Computed values

We ran r2SCAN meta-GGA on Ta2ReGe in P4/nmm and found that its bulk modulus B_0 is 220 GPa.
We ran r2SCAN meta-GGA on KZr8Ga2Si4As2 in Cmmm and found that its modulus of rigidity is 39 GPa and its Young's modulus E is 103 GPa.
When La3Pd4Ge4 in Immm is calculated with r²SCAN+rVV10, the total magnetic moment per atom is 0.00 μB/atom.
When ScAl3O6 in R3 is calculated with r2SCAN meta-GGA, the cell volume per atom is 9.2 Å^3/atom.
We ran HSE06 hybrid DFT on Cd2(CO3)F2 in Pbcn and found that its total magnetic moment per atom is 0.00 μB/atom.
We ran r2SCAN meta-GGA on Pb2CuBS4(110) in I-4 (remark: perhaps lowered by a distortion) and found that its specific surface energy is 0.16 J/m^2.
We ran r²SCAN+rVV10 on K16Zn8OTe15 in Pmn21 and found that its D_calc is 3.80 g/cm^3, its energy above the convex hull of competing phases is 29 meV per atom and its crystal binding energy relative to isolated atoms is 2.76 eV per atom.
When RbTmHfSe4 in P-1 is calculated with r²SCAN+rVV10 (remark: 4f moments left out), the total magnetic moment per atom is 0.00 μB/atom.
We ran r2SCAN meta-GGA on LuV30C30H in R-3 and found that its bulk modulus B_0 is 293 GPa.
We ran r2SCAN meta-GGA on Sc3C2 in P2/m and found that its modulus of rigidity is 66 GPa and its Young's modulus E is 163 GPa.
We ran r²SCAN+rVV10 on the (010) surface of GeTa4Te4 in Ibam and found that its vacuum work function is 4.80 eV.
We ran r2SCAN meta-GGA on TlRh3O6 in Cmmm and found that its bulk modulus B_0 is 209 GPa.
When double perovskite Ca2MgWO6 is calculated with r2SCAN meta-GGA, the ion-clamped dielectric constant (r²SCAN) is 4.09.
We ran r2SCAN meta-GGA on VRu6Ir2(010) in Cmcm and found that its specific surface energy is 2.99 J/m^2.
When PdAlTe2 in I-42d is calculated with r²SCAN+rVV10, the D_calc is 5.75 g/cm^3, the energy above the convex hull of competing phases is 223 meV per atom, the crystal binding energy relative to isolated atoms is 3.61 eV per atom and the electronic density of states at the Fermi level N(E_F) is 0.80 per eV per atom.
When Ca7Ta8O27 in R3m (ion: O, by: vacancy, directions: 1) is calculated with HSE06 (on a learned potential's structures, which DFT didn't relax again where its forces were small, with any size correction from that potential's own relaxations, and in HSE06's lattice), the HSE06 migration energy for vacancy-mediated O diffusion along the most favorable pathway is 3.55 eV.